{"formula": "Co1 Cs1 H8", "sg": "I-4m2", "xc": "r²SCAN", "net magnetization [μB/atom]": 0.00}